{"compound": "Mg2VF6", "space_group": "P42/mnm", "system": "at 300 K", "method": "r2SCAN+U", "lattice thermal conductivity [W/(m K)]": 14, "isotopically pure lattice thermal conductivity [W/(m K)]": 15, "lattice thermal conductivity in 100 nm grains [W/(m K)]": 10, "lattice thermal diffusivity [mm²/s]": 4.8, "isochoric heat capacity [MJ/(m³ K)]": 2.97, "heat capacity weighted anharmonic linewidth percent of frequency": 1.2}
{"compound": "yttrium bismuth oxide YBiO₄", "space_group": "P2/c", "system": "at 600 K", "method": "r2SCAN", "lattice thermal conductivity [W/(m K)]": 2.0, "isotopically pure lattice thermal conductivity [W/(m K)]": 2.0, "lattice thermal conductivity in 100 nm grains [W/(m K)]": 1.7, "lattice thermal diffusivity [mm²/s]": 0.67, "isochoric heat capacity [MJ/(m³ K)]": 2.96, "heat capacity weighted anharmonic linewidth percent of frequency": 6.2}
{"compound": "barium lanthanum indium oxide Ba₃LaInO₆", "space_group": "R-3c", "system": "at 300 K", "method": "r2SCAN", "lattice thermal conductivity [W/(m K)]": 3.4, "isotopically pure lattice thermal conductivity [W/(m K)]": 3.4, "lattice thermal conductivity in 100 nm grains [W/(m K)]": 2.6, "lattice thermal diffusivity [mm²/s]": 1.7, "isochoric heat capacity [MJ/(m³ K)]": 2.07, "heat capacity weighted anharmonic linewidth percent of frequency": 3.1}
{"compound": "KNd2NbO6", "space_group": "C2/m", "system": "at 300 K", "method": "r2SCAN", "lattice thermal conductivity [W/(m K)]": 4.2, "isotopically pure lattice thermal conductivity [W/(m K)]": 4.2, "lattice thermal conductivity in 100 nm grains [W/(m K)]": 2.9, "lattice thermal diffusivity [mm²/s]": 1.9, "isochoric heat capacity [MJ/(m³ K)]": 2.20, "heat capacity weighted anharmonic linewidth percent of frequency": 2.5}
{"compound": "KY3F10-type KYb₃F₁₀", "system": "at 300 K", "method": "r2SCAN", "lattice thermal conductivity [W/(m K)]": 3.1, "isotopically pure lattice thermal conductivity [W/(m K)]": 3.1, "lattice thermal conductivity in 100 nm grains [W/(m K)]": 2.4, "lattice thermal diffusivity [mm²/s]": 1.1, "isochoric heat capacity [MJ/(m³ K)]": 2.75, "heat capacity weighted anharmonic linewidth percent of frequency": 3.5}
{"compound": "LiTaO3", "space_group": "P-1", "system": "at 300 K", "method": "r2SCAN", "lattice thermal conductivity (a) [W/(m K)]": 5.9, "lattice thermal conductivity (b) [W/(m K)]": 3.4, "lattice thermal conductivity (c) [W/(m K)]": 7.4, "experiment": "LiTaO3 (R3c): thermal conductivity = 4.2 W/(m K) (single crystal)"}
{"compound": "magnesium orthostannate", "space_group": "Pbam", "system": "at 600 K", "method": "r2SCAN", "lattice thermal conductivity (a) [W/(m K)]": 4.5, "lattice thermal conductivity (b) [W/(m K)]": 4.3, "lattice thermal conductivity (c) [W/(m K)]": 6.3}
{"compound": "Sc2TiO5", "space_group": "Cmc21", "system": "at 300 K", "method": "r2SCAN", "lattice thermal conductivity (a) [W/(m K)]": 9.5, "lattice thermal conductivity (b) [W/(m K)]": 7.7, "lattice thermal conductivity (c) [W/(m K)]": 9.3}